Calculations on monoclinic Cd2AsP3 (C2, monoclinic) with DFT (PBEsol) yield a G_VRH of 25.87 GPa, a Young's modulus (Voigt–Reuss–Hill average) of 66.41 GPa, a maximum phonon frequency at Γ (simulation cell) of 441.3 cm⁻¹, an alloy formation enthalpy from the I4122 parent compounds CdAs2 and CdP2 of 10.94 meV atom⁻¹, a Poisson's ratio (Hill) of 0.283 and a longitudinal sound velocity vl (polycrystalline) of 4.200 km/s.
Calculations on tetragonal hafnium titanium nitride Hf2TiN3 (I4/mmm, tetragonal) with DFT (PBE) yield an E_form of -1.74 eV/atom.
In experiments on Bi2Te3 (R-3m), the ionisation energy is 5.3 eV (photoemission threshold). With PBE+D4, we obtain for a sheet of rhombohedral bismuth(III) telluride (R-3m, rhombohedral) (3 monolayers) an ionisation energy of 4.92 eV.
Calculations on Ba4HfZrPb2O12 (I4/mmm) with SevenNet-l3i5 (machine-learned potential) yield an E_form of -2.50 eV/atom.